DFT results

r2SCAN meta-GGA run on InGaZnO4 in a low-density amorphous state at 5.24 g/cm³, Zn atom (bonded to 4 O; 3.43 Å from the defect) at interstitial H (charge -1; as H on metal; nearest metals Ga at 1.5 Å, Zn at 2.7 Å, Ga at 2.8 Å, Ga at 3.0 Å and In at 3.0 Å) (remark: not checked against measurements; a learned potential made the glass; usually not the lowest form at this charge; without the cell's charged background, about 0.2 eV higher per unit of positive charge; with the core hole its sign may differ) finished: initial-state chemical shift of the Zn 1s binding energy from its mean in the defect-free film = 0.04 eV, Zn 1s binding energy shift without final-state effects, relative to the same atom in the absence of the defect = -0.12 eV